ωB97M-V//ωB97X-D3(BJ) gives the reactant complex of the gas-phase reaction Si(CH3)3(N(CH3)2) + Si(OOH)(OSiH3)3 → Si(CH3)3(OOSi(OSiH3)3) + HN(CH3)2 (singlet; second reactant: a molecular model of a hydroperoxide; surface modeled: silica) (remark: not checked against measurements) an enthalpy at 298 K with respect to the infinitely separated reactants of -55.0 kJ/mol. ωB97M-V//ωB97X-D3(BJ) predicts that the initial complex formed between TaCl5 and HCOOH in the gas phase before protolytic cleavage to Ta(HCOO)Cl4 and HCl (singlet) (remark: not checked against measurements) has an enthalpy at 298 K with respect to the infinitely separated reactants of -87.5 kJ/mol. PBE0-D3(BJ)//ωB97X-D3(BJ) predicts that the initial complex formed between AlCl3 and CH3OH in the gas phase before protolytic cleavage to Al(CH3O)Cl2 and HCl (singlet) (remark: not checked against measurements) has an enthalpy at 298 K with respect to the infinitely separated reactants of -128.7 kJ/mol. PBE0-D3(BJ)//ωB97X-D3(BJ) predicts that the pre-reaction adduct for gas-phase formation of MoO(OSiH3)F3 and HF from MoOF4 and SiH3OH (singlet; second reactant: a molecular model of a lone silanol, in its smallest model; surface modeled: silica) (remark: not checked against measurements) has an enthalpy at 298 K with respect to the infinitely separated reactants of -57.8 kJ/mol.